First-principles data

Na3LuBrCl5 (P1, #1) was studied in HISS (remark: without LO-TO splitting), where its highest Γ-point phonon frequency equals 269 cm^-1.

Within Stillinger-Weber (force field), HgZn3S3Se (P3m1, #156) (remark: without LO-TO splitting) is found to have a highest Γ-point phonon frequency of 454 cm^-1.